PBEsol on r²SCAN+rVV10 geometries gives SrHfO3 perovskite with 2 Gd on Sr sites and 1 strontium vacancy per 8 f.u. (min-energy config. found, stress = 0, SG Pm, axes apc ≤ bpc ≤ cpc) (remark: not checked against measurements) an average strontium Born charge along a of 2.45 e, a site-averaged b-axis Born effective charge of strontium of 2.48 e, an average c-axis Born charge of strontium of 2.56 e, an average gadolinium Born charge along a of 3.96 e, a site-averaged b-axis Born effective charge of gadolinium of 3.62 e and an average c-axis Born charge of gadolinium of 3.73 e.